a-Al2O3 covered by crystalline Nb3Pb, interfacial oxygen 2 nm⁻² | r2SCAN meta-GGA (remark: a learned potential made the glass) | work function Φ of the detached electrode: 4.377 eV | unrelaxed Wad: 1.911 J/m^2